Calculated properties

formula  symmetry  system  theory  remark  specific surface energy [J/m²]
(001) LiFePb2O6 surface  C2/c  8.5 Å thin film  DFT-r2SCAN  not the ground state  0.65
(10-10) SrPd2In surface  P63/mmc  11.9 Å thin film  PET-OMAD-S (machine-learned potential)  -  1.14
(100) Fe10Si surface  C2/m  9.9 Å thin film  MACE-MPA-0 (machine-learned potential)  -  2.77
(311) PtGe2 surface  Fm-3m  9.0 Å thin film  DFT-HSE06  doubtful: it includes the strain energy of another functional's geometry  0.93
(010) Sr3Al2Si2 surface  Immm  9.5 Å thin film  PET-OMat-S (machine-learned potential)  -  0.64
Fe7Ni2  P-3m1  (0001) surface, 14.6 Å film  EAM (force field)  -  2.05
(10-10) Y3AgAl3Ge2 surface  P-62m  18.1 Å thin film  DFT-PBEsol  -  1.24
(110) Hf2ZrNi surface  P4/mmm  11.2 Å thin film  r2SCAN+rVV10  -  1.96
Ag2HgI4  I-42m  (101) surface, 5.7 Å film  HSE12s  doubtful: it includes the strain energy of another functional's geometry  0.07
(010) AgSn2Bi surface  P21/m  13.0 Å thin film  DFT-r2SCAN  doubtful: it includes the strain energy of another functional's geometry  0.51
(010) CaYCuTe3 surface  P21/m  8.4 Å thin film  DFT-r2SCAN  -  0.62
Mo2Zn  P-3m1  (10-10) surface, 15.3 Å film  DFT-r2SCAN  -  3.17